α-cristobalite SiO₂(101) slab terminated by 4.9 single Si–OH groups per nm² of surface, etch step (*O)3Si(OCH3) + HF(g) + H2O(g) → (*O)3SiF + CH3OH(g) + H2O(g) (HF replacing OCH3, with H2O as the proton's relay), 1.63 nm² cell; HSE06-D3(BJ)//r2SCAN+rVV10 with a CCSD(T) cluster correction (remark: not checked against measurements); E_coads (both molecules before reaction, negative when bound): -1.27 eV; ΣE(isolated products) − ΣE(isolated reactants): -0.16 eV; final-state energy relative to the separated reactants (products still adsorbed): -1.15 eV; desorption energy E_des of both gas-phase products: 0.99 eV